DFT results

Q: What does ωB97M-V/SMD//B3LYP-D4 give for the first transition state in the aqueous cleavage of the In-O bond of In(OH)2(H2O)-OGa(OH)2(H2O) (a cluster model of an oxide of In, Ga, Zn or Sn, such as IGZO or ITO) by F⁻ (3 further explicit waters, etchant at 1 mol/L, a path on which the metal first binds the new group; at this point: In-F forms)?
A: The bond order (Wiberg) of the nascent In–F bond is 0.10.